With DFT (LDA), we obtain for Hg on the Cd site in CdMg$_{3}$O$_{4}$ (Cmmm) (1/4 substitution) a ΔE$_{sub}$ of 2.0 eV.